Calculated properties

Calculations on Zn₄SnSiGe₂P₈ (Cm, #8) with DFT (PBEsol) yield a mixing energy relative to Zn₂SiGeP₄ and Zn₂SnGeP₄ in the Pm structure of 2.262 meV per atom.